According to PET-OMAD-S (machine-learned potential), the (110) surface of YSc2Cu in Cmcm (4.2 Å film) has a surface energy of 1.26 J/m2.
According to PBEsol, the (11-20) surface of CaZnSi in P63/mmc (4.2 Å film) has a surface energy of 1.16 J/m2.
According to BLYP, the (110) surface of Ba2AuCu in Amm2 (9.7 Å film) (remark: doubtful: it includes the strain energy of another functional's geometry) has a surface energy of 0.50 J/m2.
According to r2SCAN+SOC, the (110) surface plane of tetragonal ordered TaW0.5Mo1.5N2 in P4mm (d_slab = 6.4 Å) (remark: doubtful: it includes the strain energy of another functional's geometry) has a surface energy of 2.34 J/m2.
At the CHGNet 0.3.0 (machine-learned potential) level, the (110) surface plane of cubic PtErSb in F-43m (d_slab = 4.6 Å) shows a surface energy of 0.52 J/m2.
According to HSE06, the (010) surface plane of monoclinic VHfO4 in P2/c (d_slab = 10.2 Å) has a surface energy of 0.85 J/m2.
At the LDA level, the (100) surface plane of tetragonal Ni2PtW in I-4m2 (d_slab = 7.3 Å) (remark: doubtful: it includes the strain energy of another functional's geometry) shows a surface energy of 3.09 J/m2.
According to LAK, the (100) surface of Sc3InN4 in I4/mmm (4.5 Å film) (remark: doubtful: it includes the strain energy of another functional's geometry) has a surface energy of 1.08 J/m2.
At the optB88-vdW level, the (101) surface of BaRuP in P4/nmm (14.9 Å film) (remark: doubtful: it includes the strain energy of another functional's geometry) shows a surface energy of 0.98 J/m2.
According to MACE-MPA-0 (machine-learned potential), the (101) surface plane of tetragonal Zn5Ag4Pd in P4/mmm (d_slab = 12.1 Å) has a surface energy of 0.99 J/m2.
According to PET-OMAD-S (machine-learned potential), the (11-20) surface plane of trigonal ordered Ba0.5Ca0.5ZnGe in P-3m1 (d_slab = 4.3 Å) has a surface energy of 0.76 J/m2.
According to HISS, the (11-20) surface plane of trigonal ordered Hg0.5Zn0.5S0.75Te0.25 in P3m1 (d_slab = 6.1 Å) (remark: doubtful: it includes the strain energy of another functional's geometry) has a surface energy of 0.18 J/m2.
According to r²SCAN, the (010) surface of Zr2IrZn in P21/m (8.6 Å film) has a surface energy of 1.89 J/m2.
According to r2SCAN+D3(BJ)-ATM, the (001) surface of TlTaSe3 in Pnma (7.4 Å film) has a surface energy of 0.24 J/m2.
At the HSE06 level, the (110) surface of CaY8 in I4/mmm (15.0 Å film) (remark: doubtful: it includes the strain energy of another functional's geometry) shows a surface energy of 1.04 J/m2.
According to SevenNet-0 (machine-learned potential), the (010) surface plane of orthorhombic NiBaGe in Pnma (d_slab = 4.2 Å) has a surface energy of 0.83 J/m2.